Computed values

| Crystal | System | Method | Remark | Result |
|---|---|---|---|---|
| formation of Rh(CO)2* and CH2CHCH2* from Rh(CH2CHCH2)(CO)2* on rhodium (111) precovered with CO at an areal density of 7.9 × 10¹⁴ cm⁻² | lateral cell area: 1.01 nm² | harmonic transition-state theory on RPBE//rev-vdW-DF2 | the barrier may be too high, as the path starts above the reactants' lowest state; the layer rearranges into a higher form than its reference, and a lower one may exist; a lower path may have been missed; may be too fast, as any rise to the separated fragments isn't counted; the reactant is unbound in this method, so this means little | lg(k_fwd/s⁻¹) at 200 °C 1.8; lg(k_fwd/s⁻¹) at 300 °C 4.3; lg(k_fwd/s⁻¹) at 400 °C 6.1 |
| reaction Ru(dmpd)2* → Ru(CH3C(CH)CHC(CH2)CH3)(dmpd)* + H* on Ru(0001) precovered with 7.5 O per nm² | 1.59 nm² cell, dmpd: 2,4-dimethylpentadienyl | harmonic transition-state theory on rev-vdW-DF2 | this method missed its lab check on clean surfaces' barriers; may be too fast, as any rise to the separated fragments isn't counted | lg(k_fwd/s⁻¹) at 200 °C 12.3; lg(k_fwd/s⁻¹) at 300 °C 12.5; lg(k_fwd/s⁻¹) at 400 °C 12.7 |
| reaction IrCp(CO)2* → Ir(CO)2* + (Cp)* on Ir(211) precovered with 1.6 (Cp) per nm² | lateral cell area: 1.82 nm² | harmonic transition-state theory on RPBE//rev-vdW-DF2 | no saddle, and the path may rise further; may be too fast, as any rise to the separated fragments isn't counted | lg(k_fwd/s⁻¹) at 200 °C 11.5; lg(k_fwd/s⁻¹) at 300 °C 11.7; lg(k_fwd/s⁻¹) at 400 °C 11.9; log10 of the reactive sticking coefficient at 300 °C, neglecting site blocking by the layer 0.0 |
| Mo(acac)3* → Mo(acac)2* + acac* on O-precovered Mo(110) (9.1 O/nm²) | 1.75 nm² cell, acac: acetylacetonate | harmonic transition-state theory on rev-vdW-DF2 | this method missed its lab check on clean surfaces' barriers; a lower path may have been missed; may be too fast, as any rise to the separated fragments isn't counted | lg(k_fwd/s⁻¹) at 200 °C 10.7; lg(k_fwd/s⁻¹) at 300 °C 11.1; lg(k_fwd/s⁻¹) at 400 °C 11.4; log10 of the reactive sticking coefficient at 300 °C, neglecting site blocking by the layer 0.0 |
| Ni(CO)* dissociation to Ni* + CO* over Al-terminated NiAl(100) | - | harmonic transition-state theory on RPBE//rev-vdW-DF2 | the barrier may be too low, as DFT didn't follow the whole path | lg(k_fwd/s⁻¹) at 200 °C 1.2; lg(k_fwd/s⁻¹) at 300 °C 3.2; lg(k_fwd/s⁻¹) at 400 °C 4.6; log10 k_b (s⁻¹ per site, unit coverages) at 300 °C 9.3 |
| Al(CH3CH(CH2)CH3)(acac)* → Al(CH3CH(CH2)CH3)* + acac* on Al/Ru-terminated RuAl(110) | acac: acetylacetonate | harmonic transition-state theory on rev-vdW-DF2 | this method missed its lab check on barriers; DFT didn't follow the whole path | lg(k_fwd/s⁻¹) at 200 °C 4.6; lg(k_fwd/s⁻¹) at 300 °C 6.3; lg(k_fwd/s⁻¹) at 400 °C 7.5; log10 k_b (s⁻¹ per site, unit coverages) at 300 °C 10.8 |
| surface reaction AlF(ads) + H(ads) → Al(ads) + HF(ads) on Al-terminated Ni2Al3(10-11) | - | harmonic transition-state theory on optB88-vdW//rev-vdW-DF2 | the same calculation in rev-vdW-DF2 missed its lab check on barriers; a lower path, on which other bonds change too, may exist | log10 of the site-normalized forward rate constant in s⁻¹ at unit coverages, 200 °C -15.4; log10 of the site-normalized forward rate constant in s⁻¹ at unit coverages, 300 °C -10.5; log10 of the site-normalized forward rate constant in s⁻¹ at unit coverages, 400 °C -7.0; log10 k_b (s⁻¹ per site, unit coverages) at 300 °C 7.9 |
| reaction Al(N(CH3)2)3* → Al(N(CH3)2)2* + N(CH3)2* on Al/Sc-terminated Al3Sc(111) precovered with 15.3 Al per nm² | lateral cell area: 2.03 nm² | harmonic transition-state theory on r2SCAN+rVV10//rev-vdW-DF2 | the same calculation in rev-vdW-DF2 missed its lab check on clean surfaces' barriers; the surface itself rearranges; the layer rearranges into a higher form than its reference, and a lower one may exist; may be too fast, as any rise to the separated fragments isn't counted | lg(k_fwd/s⁻¹) at 200 °C 5.1; lg(k_fwd/s⁻¹) at 300 °C 6.5; lg(k_fwd/s⁻¹) at 400 °C 7.6; common logarithm of the reaction probability per molecule striking the surface from the gas at 300 °C 0.0 |